First-principles data

With ωB97X-D3(BJ), we obtain for gaseous GaClI2 (name: chlorodiiodogallium) a zero-point vibrational energy of 0.078 eV. With HSE06 ΔSCF on r2SCAN+rVV10 geometries, we obtain for a Mo atom (in C3H7Cl3MoO; bonded to O and 3 Cl, and to 2 O of the surface) of the adsorbed product of the step O-MoCl4* + iPrOH → O-MoCl3(OiPr)* + HCl (earlier: MoCl5 binds at O-H and loses Cl as HCl) on α-cristobalite SiO2(101) with 4.9 single silanols per nm² (coverage 0.61 per nm²) (remark: not checked against measurements; the product may have lower forms; about the mean of a spin-split line; functionals disagree widely; less sure for a transition metal in a compound) a core-level Mo 3d5/2 binding-energy shift (relative to Mo bonded to 6 C in gaseous hexacarbonylmolybdenum) of 4.02 eV. With ωB97M-V//ωB97X-D3(BJ), we obtain for the gas-phase dissociation AlMe3(PH3)⁺ → AlMe3⁺ + PH3 (remark: not checked against measurements) an E_diss at 0 K of 1.06 eV. Calculations on OH on an otherwise clean Co(0001) surface (molecular adsorption, coverage 1.19 nm⁻²) with r2SCAN+rVV10 yield a Q_Bader(adsorbate), net of -0.62 e, a ΔΦ_ads of -0.55 eV and an adsorbate spin magnetic moment from Hirshfeld partitioning (absolute value) of 0.11 μB. With PBEsol, we obtain for migration of the N interstitial in C54 TiSi2 in No. 70 (path: the lowest for long-range travel along one line) (remark: a rival form or path lies close; it may have changed its form; not checked against measurements) an Em at -2% biaxial (001) in-plane strain of 0.849 eV. Calculations on the reaction O-H* + Hf(OtBu)4 → O-Hf(OtBu)3* + tBuOH (Hf(OtBu)4 = tetrakis(tert-butoxo)hafnium) at a full inhibitor layer of butylphosphonic acid (bound by BuPO3H2 + OH* → PC4H10O3* + H2O; 3.3 per nm²), less one molecule per cell, on amorphous HfO2 with 6.7 OH per nm² (1.19 nm² cell, gas at 10 Pa) with transition-state theory on optB88-vdW//r2SCAN+rVV10 (remark: not checked against measurements; a surface atom is drawn up, over an unknown barrier; an unconfirmed saddle; crowded by its periodic images; one patch of a glass that a learned potential made; the separated products may be too high; with estimated vibrations) yield a log10 of net reaction events per site per second at 150 °C, disregarding competing reactions of -2.1, a log10 of net reaction events per site per second at 250 °C, disregarding competing reactions of -0.2 and a log10 of net reaction events per site per second at 350 °C, disregarding competing reactions of -0.4. With HSE06+rVV10 on r2SCAN+rVV10 geometries, we obtain for Li single atom on pristine 1T-phase TiS2 monolayer, free-standing (remark: the same calculation in r2SCAN+rVV10 missed its lab check) an Eb at the lowest-energy site, relative to the free atom (positive = bound) of 3.28 eV and a transition-state energy for penetration relative to the free atom of -0.21 eV. Calculations on interstitial O at a Σ17 61.9° (1 -5 5)/(-7 -1 1) asymmetric GB in bcc Mo (site no. 7 of 60 in order of increasing energy from a machine-learning potential, 0.71 solutes per nm²) with RPBE (remark: not checked against measurements; the solute changed the boundary's structure) yield a segregation energy E_seg, referenced to the lowest-energy site in bulk Mo (negative means segregation is favorable) of -2.13 eV. Calculations on a regular Si-O bond near the interface of HfO2/SiO2 on Si(001) (1.7 Å into the amorphous SiO2 from interface 1, the upper (001) face of Si against SiO2, total charge 0, reaction: among the atoms of Si-O + H2, a step that breaks Hf-H and H-H and forms O-H and Si-H) with RPBE (remark: one path at one site in one model; not checked against measurements) yield a ΔE = E_final − E_initial of 2.00 eV. With harmonic transition-state theory on r2SCAN+rVV10//rev-vdW-DF2, we obtain for the reaction Co(CH3CH(CH3)NCHCNCH(CH3)CH3)(iPr-dad)* → Co(iPr-dad)* + CH3CH(CH3)NCHCNCH(CH3)CH3* on Co/Si-terminated CoSi(100) (iPr-dad: 1,4-diisopropyl-1,4-diazabutadiene) (remark: the same calculation in rev-vdW-DF2 missed its lab check on barriers; the energy of spin polarization is rev-vdW-DF2's; the saddle has no imaginary mode on a rigid slab; close to its periodic image, so may depend on the cell's size; the barrier may be too low, as DFT didn't follow the whole path; the slab's lower magnetic state isn't used) a log10 of the forward rate constant in s⁻¹ at 200 °C of 3.9, a log10 of the forward rate constant in s⁻¹ at 300 °C of 5.5, a log10 of the forward rate constant in s⁻¹ at 400 °C of 6.6 and a log10 of the reverse rate coefficient in s⁻¹ per surface site at 300 °C, for unit coverages of the reacting species of -1.7. With RPBE on r2SCAN geometries, we obtain for a Pt substitutional on N in TiN (titanium nitride) in No. 225 (remark: not checked against measurements) a heat of solution of platinum (references: bulk Pt, N2) of 6.06 eV. With HSE06, we obtain for an Al dangling bond (backed by three N) near the interface of Si3N4 on the polar faces of Al0.25Ga0.75N (0.7 Å into the Al0.25Ga0.75N from interface 1, the metal face, (0001), of Al0.25Ga0.75N against Si3N4, total charge 0, reaction: Al• + H2 → Al-H + H) (remark: one path at one site in one model; the H2 is bound to the site; the released atom ends up bonded, not free; not checked against measurements) an initial-state energy relative to the isolated neutral dangling bond and gas-phase H2 of 0.58 eV, an energy at the top of the minimum-energy path relative to the unreacted neutral dangling bond and isolated H2 of 1.13 eV, a FS energy referenced to the separated reactants, neutral dangling bond and gas-phase H2 of -0.21 eV and a reaction energy for infinitely separated reactants and products of 0.93 eV. Calculations on the reaction NH3* → NH2* + H* on Ru(0001) precovered with 1.3 (EtCp) per nm² (1.59 nm² cell) with harmonic transition-state theory on optB88-vdW//rev-vdW-DF2 (remark: the same calculation in rev-vdW-DF2 missed its lab check on clean surfaces' barriers; any barrier to entering the layer is left out) yield a decadic logarithm of the reactive sticking coefficient at 300 °C in the absence of blocking by the layer of -4.0. With rev-vdW-DF2//r2SCAN+rVV10, we obtain for the removal of one surface atom as PCl3(g) on Cl-covered InP(110) at a coverage of 5.4 Cl atoms/nm², starting from the clean surface (in-plane supercell area: 1.47 nm2) (remark: not checked against measurements; a rebuilt layer, which a real surface needn't reach; an upper bound) a removal energy of the most easily removed site found, with surface species providing any ligands of 2.79 eV. With CCSD(T)//ωB97X-D3(BJ), we obtain for gaseous nBuOH (name: 1-butanol) (remark: not checked against measurements) an adiabatic ionization energy (AIE) including structural rearrangement of the cation of 9.51 eV. With rev-vdW-DF2, we obtain for a parallel bilayer of InSe in AbbA AbbA stacking (strain: +2% biaxial, stacking order: bottom → top, anions: uppercase) (remark: not checked against measurements; sensitive to the choice of valence shells) a relative energy with respect to AbbA BccB stacking of 99.86 meV per unit cell and a vdW gap d_vdW (atomic plane to atomic plane) of 3.786 Å. Calculations on the band of the wag of SiH2 bonded to Ge and Si (mixed with the twist of SiH2 bonded to Ge and Si; one mode per cell) at the reacting site after the step Si2H6(g) → Si2H5* + H* (at the two atoms of one dimer (bare Si and bare Ge)) on pristine Si(001)(2×1) (slab model with a cell area of 2.4 nm²) with rev-vdW-DF2 (remark: not checked against measurements; the product may have lower forms) yield an infrared intensity per cell for polarization perpendicular to the surface of 2.9 km/mol. Calculations on a Si atom (bonded to 3 Si at 2.35 to 2.39 Å; 3.7 Å from the defect's centre; 8.9 Å into the Si from the interface) at a Si vacancy (charge -2; 8.8 Å into the Si from the interface) in a stack of SiO2-covered Si(001) (model #3) with PBEsol ΔSCF on HSE06 geometries (remark: atoms' shifts narrowly missed their lab check; one small model of the interface; the carrier is trapped on other atoms nearby; the frozen core made Si's shifts 12% too large in test molecules; not converged with the cell's size) yield a silicon 2p core-electron binding energy relative to its average inside the Si with the defect absent of -1.13 eV and an initial-state contribution to the Si 2p core-level shift relative to the mean line position inside the defect-free Si of -0.91 eV. Calculations on RuAl intermetallic in No. 221 (shear plane (110), shear direction [001], remaining stresses zero) with RPBE yield a true shear stress at a shear strain of 1.4% of 1.67 GPa, a true shear stress at a shear strain of 3.5% of 4.14 GPa, a true shear stress at a shear strain of 7% of 7.99 GPa, a true shear stress at a shear strain of 10.5% of 11.3 GPa, a true shear stress at a shear strain of 14% of 13.7 GPa and a true shear stress at a shear strain of 17.5% of 15.4 GPa. With r2SCAN (VASP), we obtain for V_Sc at the coherent (111) twin interface in Al3Sc intermetallic in No. 221 (reflection twin) a relaxation volume at a bulk-like site far from the fault plane of -5.9 Å³. Calculations on SiH(NMe2)3 adsorbed on amorphous InGaZnO4 with 6.9 OH per nm² (molecular adsorption, coverage 0.86 nm⁻²) with HSE06-D3//r2SCAN+rVV10 (remark: not checked against measurements; one small patch, and a learned potential made the glass; the surface is metastable, as it has a lower form; at best metastable, as a reacted form is lower in r2SCAN+rVV10) yield an adsorbate binding energy Eb (more negative = stronger binding) of -1.18 eV. With PBE0-D3(BJ)//ωB97X-D3(BJ), we obtain for the electron-induced ionization and fragmentation of an isolated Sn(SiH3)3 molecule into a rearranged Sn(SiH3)2⁺ ion and a neutral SiH3 fragment (2 outgoing electrons) (remark: not checked against measurements) a thermochemical threshold Eth(0 K) of 9.31 eV. With LAK on r2SCAN geometries, we obtain for a Ga atom (bonded to 5 O at 1.87 to 2.02 Å) in amorphous Ga2O3 (defect-free, quenched sample 3) (remark: such values missed their lab check; a learned potential made the glass) a NQCC C_Q for Ga-71 of 6.1 MHz. Calculations on wurtzite AlN with Lu on 33.3% of the cation sites (stress-free, one quasi-random Al32Lu16N48 cell) with PBEsol (remark: the same calculation in r2SCAN+rVV10 missed its lab check) yield an electromechanical coupling factor kt² of 17.5 %.